Computed values

formula	functional	E_form [eV/atom]
orthorhombic GdScO3	r2SCAN+rVV10	-3.87